1. CaGd3Cd12 (space group #187): PET-OMat-S (machine-learned potential) (remark: without LO-TO splitting) highest-frequency Γ mode without LO–TO splitting 175 cm^-1
2. ScSb3Se4Te2 (space group #8): PET-OMat-S+D3(BJ) (machine-learned potential) (remark: without LO-TO splitting) highest-frequency Γ mode without LO–TO splitting 235 cm^-1
3. TiRuNi2Si5 (space group #156): PBEsol ΔE_f -0.5 eV atom⁻¹
4. Pd2PtSn4 (space group C2/m), on the lattice of Pd2NiSn4: optPBE-vdW density of states within about 0.2 eV of the Fermi energy 0.374 states/eV per atom